DFT results

## anatase HfO2 [I41/amd], -3% biaxial strain in the (001) plane, other dimensions held
GGA-PBE results
min. optical phonon freq. at Γ (imag. as negative): 78.12 1/cm
one-third of the trace of the high-frequency dielectric tensor: 4.069
experiment: unstrained HfO2 (phase not stated): electronic permittivity = 4 (from refractive index squared)

## W2MoN3 [#38]
MACE-MPA-0 (machine-learned potential) results
min. optical phonon freq. at Γ (imag. as negative): 114.3 1/cm

## Al2NP [#156], (0001) biaxial strain, ε = +2.4%
PET-OMat-S (machine-learned potential) results
min. optical phonon freq. at Γ (imag. as negative): 142.5 1/cm

## Ca3SnSe4 [#47]
GGA-PBEsol results
min. optical phonon freq. at Γ (imag. as negative): 61.37 1/cm

## SrCaSn2O6 [#123]
CHGNet 0.3.0 (machine-learned potential) results
min. optical phonon freq. at Γ (imag. as negative): -200.6 1/cm

## ScInO3 [R3c]
GGA-PBEsol results
min. optical phonon freq. at Γ (imag. as negative): 140.8 1/cm
one-third of the trace of the high-frequency dielectric tensor: 4.800
orientationally averaged refractive index in the long-wavelength limit: 2.191
birefringence Δn (ne − no): -0.070

## Ba2TiSnO6 [#225], +1.6% biaxial strain parallel to (001), zero out-of-plane strain
GGA-PBEsol results
min. optical phonon freq. at Γ (imag. as negative): 108.7 1/cm
one-third of the trace of the high-frequency dielectric tensor: 5.386
orientationally averaged refractive index in the long-wavelength limit: 2.321
birefringence Δn (ne − no): 0.001

## MoPd2Co3Si3 [#38]
MACE-MPA-0 (machine-learned potential) results
min. optical phonon freq. at Γ (imag. as negative): 101.4 1/cm